formula	symmetry	functional	K_0 [GPa]
orthorhombic B5 Si1 Ti3	#63	DFT-r2SCAN	233
triclinic Ag1 Al2 In2 Li3 S10 Zn2	#1	r2SCAN+rVV10	56
triclinic silver niobium oxide Ag3NbO4	#2	DFT-r2SCAN	59
Ni6IrCu	Fm-3m	DFT-r2SCAN	220
tetragonal Ti-Ni-Pd-Al compound Ti2Ni4Pd5Al	#123	DFT-r2SCAN	199
W16Mo15Os	Immm	DFT-r2SCAN	300
ScSbO4	I41md	DFT-r2SCAN	192
Tl2Ag5O6	P-31m	DFT-r2SCAN	111
Mo7Al6B28	P6/m	DFT-r2SCAN	235
Ac2Si2Se7	P21/c	DFT-r2SCAN	29
monoclinic molybdenum cobalt silicide Mo6Co5Si2	#12	DFT-r2SCAN	254
rhombohedral F5 K1 Si1	#160	DFT-r2SCAN	12
monoclinic Mn-Fe-Ga compound MnFe3Ga	#11	DFT-r2SCAN	132
triclinic F20 Ga9 H10 O10 Tl1	#2	DFT-r2SCAN	72
monoclinic Ba1 Se1 Te1	#9	r2SCAN+rVV10	31
orthorhombic Cd1 F1 O4 Ti1 Y1	#62	DFT-r2SCAN	123